DFT results

Y₃Sc₃IrGe₂ in Amm2, 193Ir nuclear gamma resonance (NGR) spectrum | r2SCAN meta-GGA | iridium quadrupole splitting Δ 1.12 mm/s | iridium electric field gradient (Vzz) 7.15 ×10²¹ V/m² | ηQ(Ir) 0.35
Ru₃Ir in P6₃/mmc, 193Ir nuclear gamma resonance (NGR) spectrum | r2SCAN meta-GGA | iridium quadrupole splitting Δ -0.30 mm/s | iridium electric field gradient (Vzz) -1.97 ×10²¹ V/m² | ηQ(Ir) 0.00
Rh₄IrPt₃ in C2/m, 193Ir nuclear gamma resonance (NGR) spectrum | r2SCAN meta-GGA | iridium quadrupole splitting Δ -0.22 mm/s | iridium electric field gradient (Vzz) -1.28 ×10²¹ V/m² | ηQ(Ir) 0.86
FrAuH₂ in R3̄m, 197Au nuclear gamma resonance (NGR) spectrum | r2SCAN+rVV10 | gold quadrupole splitting Δ -10.86 mm/s | gold electric field gradient (Vzz) -102 ×10²¹ V/m² | ηQ(Au) 0.00
Ba₈PdPt₂Au in P2/m, 197Au nuclear gamma resonance (NGR) spectrum | r2SCAN meta-GGA | gold quadrupole splitting Δ 1.25 mm/s | gold electric field gradient (Vzz) 11.8 ×10²¹ V/m² | ηQ(Au) 0.19
Ti₂IrZn₅ in Pbam, 193Ir nuclear gamma resonance (NGR) spectrum | r2SCAN meta-GGA | iridium quadrupole splitting Δ 2.37 mm/s | iridium electric field gradient (Vzz) 13.8 ×10²¹ V/m² | ηQ(Ir) 0.84
Zr₆IrPt in I4/mmm, 193Ir nuclear gamma resonance (NGR) spectrum | r2SCAN meta-GGA | iridium quadrupole splitting Δ -3.08 mm/s | iridium electric field gradient (Vzz) -20.0 ×10²¹ V/m² | ηQ(Ir) 0.00
LaAuZn₂Ga in Imm2, 197Au nuclear gamma resonance (NGR) spectrum | r2SCAN meta-GGA | gold quadrupole splitting Δ 0.73 mm/s | gold electric field gradient (Vzz) 6.87 ×10²¹ V/m² | ηQ(Au) 0.15
Sr₂RhAu in Amm2, 197Au nuclear gamma resonance (NGR) spectrum | r2SCAN meta-GGA | gold quadrupole splitting Δ 2.96 mm/s | gold electric field gradient (Vzz) 25.5 ×10²¹ V/m² | ηQ(Au) 0.78
Ca₂Cu₄AuGe₃ in P4̄m2, 197Au nuclear gamma resonance (NGR) spectrum | r2SCAN meta-GGA | gold quadrupole splitting Δ 1.61 mm/s | gold electric field gradient (Vzz) 15.2 ×10²¹ V/m² | ηQ(Au) 0.00
Na₅AuO₂Se in P4/mmm, 197Au nuclear gamma resonance (NGR) spectrum | r2SCAN meta-GGA | gold quadrupole splitting Δ -5.69 mm/s | gold electric field gradient (Vzz) -53.7 ×10²¹ V/m² | ηQ(Au) 0.00
CoNi₄Ir₂ in C2/m, 193Ir nuclear gamma resonance (NGR) spectrum | r2SCAN meta-GGA | iridium quadrupole splitting Δ 0.39 mm/s | iridium electric field gradient (Vzz) 2.33 ×10²¹ V/m² | ηQ(Ir) 0.69
La6Ir4Pd in I-42m, 193Ir Mössbauer spectrum | r2SCAN meta-GGA | iridium quadrupole splitting Δ -2.85 mm/s | iridium electric field gradient (Vzz) -18.0 ×10²¹ V/m² | ηQ(Ir) 0.40
ScNiIrZn in Pmmm, 193Ir nuclear gamma resonance (NGR) spectrum | r2SCAN meta-GGA | iridium quadrupole splitting Δ -3.08 mm/s | iridium electric field gradient (Vzz) -19.7 ×10²¹ V/m² | ηQ(Ir) 0.30
Ba₈AuO₂ in C2/m, 197Au nuclear gamma resonance (NGR) spectrum | r2SCAN+rVV10 | gold quadrupole splitting Δ 2.35 mm/s | gold electric field gradient (Vzz) 22.1 ×10²¹ V/m² | ηQ(Au) 0.05
CuAu4Zn3 in I4/mmm, 197Au Mössbauer spectrum | r2SCAN meta-GGA | gold quadrupole splitting Δ 0.57 mm/s | gold electric field gradient (Vzz) 5.16 ×10²¹ V/m² | ηQ(Au) 0.50